* Na2MoO4 in Fd-3m: r²SCAN static dielectric constant ε$_0$ 5.9; vs expt.: static permittivity = 4.1 (α, ceramic, at 13.394 GHz, sintered at 660 °C)